Sr2Ir3Be (#194) by DFT-r2SCAN (remark: the magnetic order is undecided) → magnetic moment per atom 0.08 Bohr magnetons per atom
BaIr4P12 (#204) by DFT-PBE → magnetic moment per atom 0.00 Bohr magnetons per atom
rock-salt NdSe (Fm-3m) by DFT-PBE (remark: 4f moments left out) → magnetic moment per atom 0.00 Bohr magnetons per atom
Co3NiN (#221) by DFT-r2SCAN → magnetic moment per atom 1.14 Bohr magnetons per atom
LuAlF6 (#225) by r2SCAN0 → magnetic moment per atom 0.00 Bohr magnetons per atom
LiCuGe (#115) by DFT-r2SCAN → magnetic moment per atom 0.00 Bohr magnetons per atom
Mn5AsTe8 (#156) by r2SCAN+rVV10 → magnetic moment per atom 0.00 Bohr magnetons per atom
BaMo2O4 (#2) by r2SCAN+U → magnetic moment per atom 0.00 Bohr magnetons per atom
La2GeP2O2 (#115) by DFT-PBE → magnetic moment per atom 0.00 Bohr magnetons per atom
Mg2ZnP2 (#10) by LAK → magnetic moment per atom 0.00 Bohr magnetons per atom
CuB6S3 (#148) by DFT-PBE → magnetic moment per atom 0.00 Bohr magnetons per atom
K2CoSe2 (#71) by DFT-PBEsol (remark: the magnetic order is undecided) → magnetic moment per atom 0.20 Bohr magnetons per atom
ScMn2Ge2 (#139) by DFT-r2SCAN → magnetic moment per atom 0.00 Bohr magnetons per atom
Ra2LaBiO6 (#146) by r2SCANh → magnetic moment per atom 0.00 Bohr magnetons per atom
manganese bismuthide (MnBi) (#129) by DFT-r2SCAN → magnetic moment per atom 2.00 Bohr magnetons per atom [experiment: MnBi (low-temperature phase, P63/mmc): saturation moment per atom 1.98 μB]
Ir2Si (#139) by DFT-r2SCAN → magnetic moment per atom 0.00 Bohr magnetons per atom
MnIr3Al2 (#164) by DFT-r2SCAN → magnetic moment per atom 0.00 Bohr magnetons per atom
Na2ScInBr6 (#12) by r2SCAN+rVV10 → magnetic moment per atom 0.00 Bohr magnetons per atom
Cs4Si5 (#79) by DFT-r2SCAN → magnetic moment per atom 0.00 Bohr magnetons per atom
Lu2NpSc2Pt5 (Cmcm) by DFT-r2SCAN → magnetic moment per atom 0.00 Bohr magnetons per atom
Ba2GdTaSe6 (#14) by DFT-PBE → magnetic moment per atom 0.70 Bohr magnetons per atom
GdYb2Mg2 (I4/mmm) by DFT-PBE → magnetic moment per atom 0.00 Bohr magnetons per atom
AuBiSb (#5) by DFT-r2SCAN → magnetic moment per atom 0.00 Bohr magnetons per atom
AgNiCl4 (#1) by r2SCAN+U → magnetic moment per atom 0.00 Bohr magnetons per atom